Simulation summary

Formula  Symmetry  Method  Result
CaCo2(PO4)2  C2/c  r2SCAN+U  electron density-of-states effective mass 11 m_e; effective density of states for electrons at T = 300 K 9.1e+20 per cm³; gap to the next-higher conduction band in the same spin channel 0.00 eV; ΔE from CBM to opposite-spin CBM 0.73 eV; effective mass (holes) 4.2 m_e; valence band DOS mass 2.8 m_e
Ag2FrBr3  Cmcm  r2SCAN+rVV10  electron density-of-states effective mass 0.32 m_e; effective density of states for electrons at T = 300 K 4.5e+18 per cm³; CB1–CB2 separation 1.86 eV; effective mass (holes) 2.5 m_e; valence band DOS mass 2.7 m_e; Nv at 300 K 1.1e+20 per cm³
FeNi2SbO6  R3  r2SCAN+U  electron density-of-states effective mass 25 m_e; effective density of states for electrons at T = 300 K 3.1e+21 per cm³; gap to the next-higher conduction band in the same spin channel 0.06 eV; effective mass (holes) 6.8 m_e; valence band DOS mass 13 m_e; Nv at 300 K 1.2e+21 per cm³
Rb2Sr(SeO4)2  R-3m  DFT-r2SCAN  electron density-of-states effective mass 0.52 m_e; effective density of states for electrons at T = 300 K 9.5e+18 per cm³; CB1–CB2 separation 0.84 eV; effective mass (holes) 8.8 m_e; valence band DOS mass 9.4 m_e; Nv at 300 K 7.2e+20 per cm³
SnCs2I4Br2  C2/m  r2SCAN+rVV10  electron density-of-states effective mass 0.29 m_e; effective density of states for electrons at T = 300 K 3.8e+18 per cm³; CB1–CB2 separation 3.93 eV; effective mass (holes) 0.94 m_e; valence band DOS mass 1.8 m_e; Nv at 300 K 6.3e+19 per cm³
Na2SHI  P2_1/m  DFT-r2SCAN  electron density-of-states effective mass 0.32 m_e; effective density of states for electrons at T = 300 K 4.5e+18 per cm³; CB1–CB2 separation 0.60 eV; effective mass (holes) 1.5 m_e; valence band DOS mass 3.5 m_e; Nv at 300 K 1.6e+20 per cm³
C15H20O3  P-1  r2SCAN+rVV10  electron density-of-states effective mass 9.5 m_e; effective density of states for electrons at T = 300 K 7.4e+20 per cm³; CB1–CB2 separation 0.03 eV; effective mass (holes) 8.1 m_e; valence band DOS mass 7.3 m_e; Nv at 300 K 4.9e+20 per cm³
SnI2  P6_3mc  r2SCAN+rVV10  electron density-of-states effective mass 0.45 m_e; effective density of states for electrons at T = 300 K 7.5e+18 per cm³; CB1–CB2 separation 0.06 eV; effective mass (holes) 0.92 m_e; valence band DOS mass 1.0 m_e; Nv at 300 K 2.5e+19 per cm³